First-principles data

H interstitial at the SiO2/Si0.75Ge0.25(110) interface (Si0.75Ge0.25 strained to Si), distance from interface 2 9.4 Å into Si0.75Ge0.25, charge +1 structure bonded to 1 Ge + 1 Si, charge -1 structure bonded to 1 Si by HISS (remark: one site in one model; includes a wider rearrangement of the stack; its depth differs with its charge; the same calculation in HSE06 missed its lab check) → (+1/-1) charge transition level above the VBM of Si0.75Ge0.25 0.76 eV